Calculated properties

When B3-type GaN:Hf with cation-site occupancies of 6.25% Hf and 2.08% compensating vacancies (unstressed, disorder represented by a single Ga44Hf3N48 quasirandom cell) is calculated with HSE06 on r²SCAN+rVV10 geometries (remark: not checked against measurements), the energy above the wurtzite phase is 30.7 meV per formula unit.

When indium-doped, cation-deficient ZnO, hexagonal BN-like polymorph with planarity enforced, 4.17% dopant and 2.08% compensating vacancies on cation sites (unstressed, disorder represented by a single Zn45In2O48 quasirandom cell) is calculated with DFT-LDA (remark: not checked against measurements), the energy above the wurtzite phase is 98.5 meV per formula unit.

We ran r²SCAN+rVV10 on B1-phase AlN with Mg occupying 12.5% and Si occupying 12.5% of cation sites (unstressed, disorder represented by a single Al36Mg6Si6N48 quasirandom cell) (remark: this method missed its lab check) and found that its energy above the wurtzite phase is 303.4 meV per formula unit.

We ran HSE06 on r²SCAN+rVV10 geometries on rock salt AlN with compensating vacancies on 2.08% of the cation sites and compensating vacancies on 2.08% of the N sites (stress-free, Al47N47 cell) (remark: the same calculation in r2SCAN+rVV10 missed its lab check) and found that its energy above the wurtzite phase is 235.7 meV per formula unit.

When zinc-blende-type GaN alloyed with Zn and Hf at cation fractions of 4.17% and 4.17%, respectively (unstressed, disorder represented by a single Ga44Zn2Hf2N48 quasirandom cell) is calculated with HSE06 on r²SCAN+rVV10 geometries (remark: not checked against measurements), the energy above the wurtzite phase is 30.7 meV per formula unit.

When Ca-Si co-doped h-BN-like AlN (8.33% Ca, 8.33% Si of cation sites), constrained to be planar (unstressed, disorder represented by a single Al40Ca4Si4N48 quasirandom cell) is calculated with HSE06 on r²SCAN+rVV10 geometries (remark: not checked against measurements), the energy above the wurtzite phase is 241.5 meV per formula unit.

When germanium-doped, cation-deficient GaN, hexagonal BN-like polymorph with planarity enforced, 6.25% dopant and 2.08% compensating vacancies on cation sites (unstressed, disorder represented by a single Ga44Ge3N48 quasirandom cell) is calculated with DFT-LDA (remark: not checked against measurements), the energy above the wurtzite phase is 446.0 meV per formula unit.

When rock salt ZnO with Ca on 25% of the cation sites (stress-free, one quasi-random Zn36Ca12O48 cell) is calculated with DFT-LDA (remark: the same calculation in r2SCAN+rVV10 missed its lab check), the energy above the wurtzite phase is 80.4 meV per formula unit.

When B1-phase GaN with Li occupying 8.33% and Nb occupying 8.33% of cation sites (unstressed, disorder represented by a single Ga40Li4Nb4N48 quasirandom cell) is calculated with DFT-LDA (remark: the same calculation in r2SCAN+rVV10 missed its lab check), the energy above the wurtzite phase is 516.7 meV per formula unit.

When Al0.83Sc0.17N:O in the held-flat layered hexagonal structure, O on 12.5% of anion sites, compensating cation vacancies on 4.17% of cation sites (unstressed, disorder represented by a single Al38Sc8N42O6 quasirandom cell) is calculated with r²SCAN+rVV10 (remark: not checked against measurements), the energy above the wurtzite phase is 125.3 meV per formula unit.

When zirconium-doped rocksalt AlN, dopant site fraction 18.8%, compensating cation-vacancy site fraction 6.25% (unstressed, disorder represented by a single Al36Zr9N48 quasirandom cell) is calculated with DFT-LDA (remark: the same calculation in r2SCAN+rVV10 missed its lab check), the energy above the wurtzite phase is 78.6 meV per formula unit.

When zinc blende GaN with Y on 8.33% of the cation sites (stress-free, one quasi-random Ga44Y4N48 cell) is calculated with r²SCAN+rVV10 (remark: not checked against measurements), the energy above the wurtzite phase is 26.0 meV per formula unit.

We ran r2SCAN meta-GGA on zinc-blende-type AlN alloyed with Zn and V at cation fractions of 8.33% and 4.17%, respectively (unstressed, disorder represented by a single Al42Zn4V2N48 quasirandom cell) (remark: not checked against measurements) and found that its energy above the wurtzite phase is 80.9 meV per formula unit.

When the planar-constrained layered hexagonal phase of GaN with 2.08% of the cations replaced by Be and 2.08% of the anions by O (unstressed, disorder represented by a single Ga47BeN47O quasirandom cell) is calculated with r²SCAN+rVV10 (remark: not checked against measurements), the energy above the wurtzite phase is 477.4 meV per formula unit.

When rock salt GaN with Zn on 25% of the cation sites and Zr on 25% of the cation sites (stress-free, one quasi-random Ga24Zn12Zr12N48 cell) is calculated with HSE06 on r²SCAN+rVV10 geometries (remark: the same calculation in r2SCAN+rVV10 missed its lab check), the energy above the wurtzite phase is 414.9 meV per formula unit.

We ran DFT-LDA on GaN in the flat-layer P6_3/mmc-type hexagonal structure (planarity imposed), 8.33% of cation sites occupied by Gd (unstressed, disorder represented by a single Ga44Gd4N48 quasirandom cell) (remark: not checked against measurements) and found that its energy above the wurtzite phase is 413.0 meV per formula unit.